First-principles data

DFT-r2SCAN predicts that delta′-dititanium nitride(101) has a surface energy of 2.62 J/m². DFT-r2SCAN predicts that rhombohedral Sr3Lu4O9(01-12) in R32, No. 155 has a surface energy of 1.07 J/m².